{"formula": "NbNiSi", "sg": "Pnma", "case": "(001) surface, 10.5 Å film", "xc": "SG4", "calculated E_gap [eV]": 0.00}